DFT results

compound & symmetry & functional & E$_f$ [eV per atom] & experiment \\
\hline
C$_4$H$_8$ClF$_2$NO$_2$ & P2$_1$/c, No. 14 & r²SCAN+rVV10 & -0.8 & - \\
B & P42/nnm & DFT (r2SCAN) & 0.1 & B (amorphous): formation enthalpy = 3.8 kJ/mol (298 K) \\
CsTl$_2$TiBr$_8$ & P2/m, No. 10 & r²SCAN+rVV10 & -1.2 & - \\
TiMn$_3$Rh$_4$ & P4/mmm, No. 123 & DFT (r2SCAN) & -0.6 & - \\
L12 TaRh$_3$ & - & DFT (r2SCAN) & -0.6 & - \\
K$_3$Ga$_2$(PO$_4$)$_3$ & Pna2$_1$, No. 33 & DFT (r2SCAN) & -2.4 & - \\
potassium chloropalladite & P4/mmm, No. 123 & r²SCAN+rVV10 & -1.7 & formation enthalpy = -1095 kJ/mol (298.15 K) \\
Y$_3$Mg$_3$RhGa$_2$ & P$\bar{6}$2m, No. 189 & DFT (r2SCAN) & -0.6 & - \\